DFT results

Within MACE-MPA-0 (machine-learned potential), TaWIr$_{2}$ (P4/mmm, no. 123) is found to have an elastic modulus C$_{44}$ of 142.0 GPa, a polycrystalline Poisson's ratio ν (Hill average) of 0.297, a longitudinal wave velocity of the polycrystalline aggregate of 5.072 km/s, a v$_{t}$ (polycrystal) of 2.726 km/s and a Debye temperature derived from elastic moduli of 363.2 K. LiAgIn$_{2}$Te$_{4}$ (I$\bar{4}$, no. 82) was studied in PET-OMAD-S (machine-learned potential), where its elastic modulus C$_{44}$ equals 18.77 GPa. Within SevenNet-0 (machine-learned potential), TiVCr2C2 (P4mm) is found to have an elastic modulus C$_{44}$ of 37.23 GPa. Within PET-OMAD-S (machine-learned potential), Pb$_{4}$SnTe$_{5}$ (I4/mmm, no. 139) is found to have an elastic modulus C$_{44}$ of 8.57 GPa, a polycrystalline Poisson's ratio ν (Hill average) of 0.287, a longitudinal wave velocity of the polycrystalline aggregate of 2.934 km/s, a v$_{t}$ (polycrystal) of 1.603 km/s and a Debye temperature derived from elastic moduli of 166.0 K. Sr2NbSnO6 (P4/mmm) was studied in SevenNet-l3i5 (machine-learned potential), where its elastic modulus C$_{44}$ equals 55.62 GPa, its polycrystalline Poisson's ratio ν (Hill average) equals 0.289, its longitudinal wave velocity of the polycrystalline aggregate equals 6.515 km/s, its v$_{t}$ (polycrystal) equals 3.551 km/s and its Debye temperature derived from elastic moduli equals 490.3 K. Within MACE-MPA-0 (machine-learned potential), KLaHfO$_{4}$ (P4/nmm, no. 129) is found to have an elastic modulus C$_{44}$ of 29.91 GPa, a polycrystalline Poisson's ratio ν (Hill average) of 0.284, a longitudinal wave velocity of the polycrystalline aggregate of 4.585 km/s, a v$_{t}$ (polycrystal) of 2.517 km/s and a Debye temperature derived from elastic moduli of 330.4 K. BiAlSe$_{3}$ (R3c, no. 161) was studied in MACE-MPA-0 (machine-learned potential), where its elastic modulus C$_{44}$ equals 12.11 GPa, its polycrystalline Poisson's ratio ν (Hill average) equals 0.368, its longitudinal wave velocity of the polycrystalline aggregate equals 3.193 km/s, its v$_{t}$ (polycrystal) equals 1.461 km/s and its Debye temperature derived from elastic moduli equals 166.2 K. Pb$_{2}$GeSn (P$\bar{4}$m2, no. 115) was studied in MACE-MPA-0 (machine-learned potential), where its elastic modulus C$_{44}$ equals 8.98 GPa, its polycrystalline Poisson's ratio ν (Hill average) equals 0.376, its longitudinal wave velocity of the polycrystalline aggregate equals 2.359 km/s, its v$_{t}$ (polycrystal) equals 1.051 km/s and its Debye temperature derived from elastic moduli equals 107.4 K. Within SevenNet-0 (machine-learned potential), Hf$_{2}$NbC$_{3}$ (P$\bar{3}$m1, no. 164) is found to have an elastic modulus C$_{44}$ of 182.3 GPa, a polycrystalline Poisson's ratio ν (Hill average) of 0.272, a longitudinal wave velocity of the polycrystalline aggregate of 6.451 km/s, a v$_{t}$ (polycrystal) of 3.610 km/s and a Debye temperature derived from elastic moduli of 520.3 K. B2 CoFe (Pm-3m) was studied in DFT-PBEsol, where its elastic modulus C$_{44}$ equals 151.6 GPa and its largest local magnetic moment (spin contribution) equals 2.725 μB. Experiment gives it an ordered moment of 2.9 μB (for Fe, ordered alloy, neutron diffraction and magnetometer). Within GFN1-xTB (tight binding), CSi$_{3}$ (P$\bar{4}$m2, no. 115) is found to have an elastic modulus C$_{44}$ of 89.30 GPa, a polycrystalline Poisson's ratio ν (Hill average) of 0.278, an empirically estimated Vickers hardness of 10.17 GPa, a longitudinal wave velocity of the polycrystalline aggregate of 9.370 km/s, a v$_{t}$ (polycrystal) of 5.198 km/s and a Debye temperature derived from elastic moduli of 683.6 K. PdNi$_{3}$GeSi (P3m1, no. 156) was studied in PET-OMat-S (machine-learned potential), where its elastic modulus C$_{44}$ equals 50.05 GPa, its polycrystalline Poisson's ratio ν (Hill average) equals 0.361, its longitudinal wave velocity of the polycrystalline aggregate equals 5.283 km/s, its v$_{t}$ (polycrystal) equals 2.467 km/s and its Debye temperature derived from elastic moduli equals 358.0 K. ThAsTe (P4/nmm) was studied in PET-OMat-S (machine-learned potential), where its elastic modulus C$_{44}$ equals 40.73 GPa, its polycrystalline Poisson's ratio ν (Hill average) equals 0.279, its longitudinal wave velocity of the polycrystalline aggregate equals 3.720 km/s, its v$_{t}$ (polycrystal) equals 2.060 km/s and its Debye temperature derived from elastic moduli equals 226.1 K. B1 yttrium bismuthide was studied in optB86b-vdW, where its elastic modulus C$_{44}$ equals 19.73 GPa, its polycrystalline Poisson's ratio ν (Hill average) equals 0.264, its longitudinal wave velocity of the polycrystalline aggregate equals 3.555 km/s, its v$_{t}$ (polycrystal) equals 2.014 km/s and its Debye temperature derived from elastic moduli equals 212.3 K. Within PET-OMat-S (machine-learned potential), Mn2PtNi5 (P4/mmm) is found to have an elastic modulus C$_{44}$ of 129.6 GPa. AuInSn$_{2}$ (P$\bar{3}$m1, no. 164) was studied in PET-OMat-S (machine-learned potential), where its elastic modulus C$_{44}$ equals 9.78 GPa, its polycrystalline Poisson's ratio ν (Hill average) equals 0.394, its longitudinal wave velocity of the polycrystalline aggregate equals 2.194 km/s, its v$_{t}$ (polycrystal) equals 0.919 km/s and its Debye temperature derived from elastic moduli equals 101.4 K.